Computed values

PBEsol at r2SCAN's lattice gives a Mg–Si defect pair (Mg_Si–Si_C) in 4H-SiC (space group P6₃mc) (4H polytype, charge state +4, point group Cs) (remark: further local modes may be missing) an average Si–C bond length over 3 bonds to the defect Si of 1.845 Å.